Crystal  Space group  System  Method  Remark  Result
wurtzite AlN  P63mc  Os on Al's site, net spin 3 μB at charge -2 and 2 μB at charge -3  hybrid DFT (HSE06)  such values missed their lab check  luminescence band width at 0 K for capture of a hole by the defect with charge -3 0.46 eV
monoclinic zirconia  -  Au substituting for Zr, net spin 0 μB at charge -1 and 1 μB at charge -2  DD-r2SCAN  the host also self-traps holes; such values missed their lab check  luminescence band width at 0 K for capture of a hole by the defect with charge -2 0.59 eV
zincblende gallium phosphide  -  Ni substituting for Ga, net spin 2 μB at charge -1 and 1 μB at charge -2  DFT (r2SCAN)  such values missed their lab check  emission linewidth at 0 K for electron capture by the -1 charge state 0.14 eV; luminescence band width at 0 K for capture of a hole by the defect with charge -2 0.14 eV
α-gallium nitride  -  N interstitial complexed with Fe substituting for Ga, net spin 4 μB at charge +2 and 3 μB at charge +1  hybrid DFT (HSE06)  may be a broken-symmetry spin state; such values missed their lab check  emission linewidth at 0 K for electron capture by the +2 charge state 0.48 eV
alpha-alumina  -  Cu interstitial defect, net spin 1 μB at charge 0 and 0 μB at charge -1, in a metastable form at charge -1  hybrid DFT (HSE06)  one charge is never the lowest (negative U); such values missed their lab check  luminescence band width at 0 K for capture of a hole by the defect with charge -1 0.61 eV
IGZO (InGaZnO4)  P2/m  Ga vacancy defect complexed with Sn substituting for Ga, with its cations ordered, net spin 1 μB at charge +1 and 2 μB at charge 0, in a metastable form at charge +1  DD-r2SCAN  may be a broken-symmetry spin state; one charge is never the lowest (negative U); the spin is unsure; such values missed their lab check  emission linewidth at 0 K for electron capture by the +1 charge state 0.49 eV
silicon-I  -  Na interstitial defect complexed with a substitutional C dopant, net spin 1 μB at charge 0 and 0 μB at charge -1  HISS  one charge is never the lowest (negative U); the pair isn't bound at some charges; such values missed their lab check  emission linewidth at 0 K for electron capture by the 0 charge state 0.11 eV; luminescence band width at 0 K for capture of a hole by the defect with charge -1 0.12 eV
B1 magnesium oxide  -  Rh substituting for Mg, net spin 1 μB at charge +2 and 0 μB at charge +1  HISS  such values missed their lab check  emission linewidth at 0 K for electron capture by the +2 charge state 0.72 eV
4H-silicon carbide  -  H interstitial defect complexed with a C interstitial, net spin 1 μB at charge 0 and 0 μB at charge -1, in a metastable form at charge -1  DFT (r2SCAN)  such values missed their lab check  luminescence band width at 0 K for capture of a hole by the defect with charge -1 0.40 eV
monoclinic HfO2  P21/c  Sn on Hf's site next to interstitial Li, net spin 1 μB at charge 0 and 0 μB at charge -1, in a metastable form at charge 0  DFT (r2SCAN)  one charge is never the lowest (negative U); the host also self-traps holes; such values missed their lab check  luminescence band width at 0 K for capture of a hole by the defect with charge -1 0.55 eV
β-silicon nitride  -  Ge substituting for Si complexed with Ge substituting for Si, net spin 1 μB at charge -1 and 0 μB at charge -2, in a metastable form at charge -1  DFT (r2SCAN)  it has rearranged away from the named sites; one charge is never the lowest (negative U); such values missed their lab check  emission linewidth at 0 K for electron capture by the -1 charge state 0.57 eV; luminescence band width at 0 K for capture of a hole by the defect with charge -2 0.47 eV
carbon (C)  Fd-3m  H interstitial defect complexed with a substitutional As dopant, net spin 0 μB at charge +2 and 1 μB at charge +1  DFT (r2SCAN)  the pair isn't bound at some charges; such values missed their lab check  emission linewidth at 0 K for electron capture by the +2 charge state 0.95 eV
α-quartz silica  -  C substituting for O complexed with As substituting for Si, net spin 2 μB at charge +3 and 1 μB at charge +2, in a metastable form at charge +2  DFT (r2SCAN)  it has rearranged away from the named sites; one charge is never the lowest (negative U); the same atoms are lower as another defect; the spin is unsure; the pair isn't bound at some charges; an unsure charge correction; such values missed their lab check  emission linewidth at 0 K for electron capture by the +3 charge state 0.61 eV
zincblende aluminum arsenide  F-43m  Ti substituting for Al, net spin 1 μB at charge 0 and 2 μB at charge -1  DFT (r2SCAN)  such values missed their lab check  luminescence band width at 0 K for capture of a hole by the defect with charge -1 0.14 eV
rutile germanium dioxide  P42/mnm  Cd substituting for Ge, net spin 2 μB at charge 0 and 1 μB at charge -1  hybrid DFT (HSE06)  such values missed their lab check  emission linewidth at 0 K for electron capture by the 0 charge state 0.56 eV
rutile (titanium dioxide)  -  Mn substituting for Ti, net spin 4 μB at charge -1 and 5 μB at charge -2  DD-r2SCAN  depends on the cell's size; the host also self-traps holes; such values missed their lab check  luminescence band width at 0 K for capture of a hole by the defect with charge -2 0.57 eV
ordered Hf0.5Zr0.5O2  Pc  H interstitial defect complexed with Y substituting for Zr, net spin 1 μB at charge +1 and 0 μB at charge 0, in a metastable form at charge 0  HISS  the same atoms are lower as another defect; such values missed their lab check  emission linewidth at 0 K for electron capture by the +1 charge state 0.56 eV
zincblende indium phosphide  -  Cr substituting for In, net spin 3 μB at charge 0 and 4 μB at charge -1  HISS  such values missed their lab check  emission linewidth at 0 K for electron capture by the 0 charge state 0.15 eV; luminescence band width at 0 K for capture of a hole by the defect with charge -1 0.15 eV
C-type yttrium oxide  -  Y vacancy defect, on the Y site with 6 O neighbours at a mean 2.28 Å, net spin 1 μB at charge 0 and 0 μB at charge -1  HISS  one charge is never the lowest (negative U); such values missed their lab check  emission linewidth at 0 K for electron capture by the 0 charge state 0.64 eV
cubic boron nitride  -  N vacancy defect, net spin 0 μB at charge +3 and 1 μB at charge +2  DFT (r2SCAN)  one charge would lose its carrier to a band; such values missed their lab check  emission linewidth at 0 K for electron capture by the +3 charge state 0.68 eV
cassiterite (tin dioxide)  -  Zn substituting for Sn, net spin 2 μB at charge 0 and 1 μB at charge -1  DD-r2SCAN  the same atoms are lower as another defect; such values missed their lab check  emission linewidth at 0 K for electron capture by the 0 charge state 0.53 eV
monoclinic gallium oxide  -  Pb substituting for Ga, on the Ga site with 6 O neighbours at a mean 2.00 Å, net spin 0 μB at charge +1 and 1 μB at charge 0  hybrid DFT (HSE06)  one charge is never the lowest (negative U); the host also self-traps holes; such values missed their lab check  luminescence band width at 0 K for capture of a hole by the defect with charge 0 0.56 eV